We ran HSE06 on r2SCAN geometries on a Zn atom (bonded to 4 O; 3.71 Å from the defect) at interstitial H (charge -1; as H on metal; nearest metals Zn at 1.6 Å, In at 2.1 Å, In at 2.6 Å, In at 3.0 Å and In at 3.4 Å) in amorphous In-Ga-Zn oxide (In:Ga:Zn = 2:1:2) (remark: such values missed their lab check; a learned potential made the glass; usually not the lowest form at this charge) and found that its quadrupole coupling C_Q of ⁶⁷Zn is -19.8 MHz. When Ni(CH2CHCH2)Cp adsorbed on Al-terminated Ni2Al3(10-11) is calculated with detailed balance with unit sticking on optB88-vdW//rev-vdW-DF2 (remark: the same calculation in rev-vdW-DF2 missed its lab check on binding energies), the log10 of the desorption rate constant in s⁻¹ (200 °C) is 4.1, the log10 of the desorption rate constant in s⁻¹ (300 °C) is 6.4 and the log10 of the desorption rate constant in s⁻¹ (400 °C) is 8.0. We ran HSE06 on an O vacancy near the interface of amorphous HfO2 on amorphous In2O3 (2.0 Å into the amorphous HfO2 from interface 1, at a site bonded to 3 Hf + 1 In) (remark: one site in one model) and found that its net spin moment (charge state 0) is 0.00 μB and its shortest distance across the vacancy, In-Hf (charge state 0) is 2.88 Å. When an O atom (bonded to 2 Si at 1.61 to 1.64 Å with an angle of 145°; 3.5 Å from the defect's centre; 1.0 Å into the amorphous SiO2 from the Si0.75Ge0.25/SiO2 interface at the channel's upper face) at an O vacancy with added H and OH (charge 0; 0.2 Å into the amorphous SiO2 from the Si0.75Ge0.25/SiO2 interface at the channel's upper face) in a stack of HfO2/SiO2/Si0.75Ge0.25(001) (channel strained to Si) is calculated with HSE06 ΔSCF (remark: atoms' shifts narrowly missed their lab check; one small model of the interface; the alloy is an ordered stand-in), the core-level O 1s binding-energy shift (relative to the mean line inside the amorphous SiO2 on the channel's upper face without the defect) is -0.36 eV.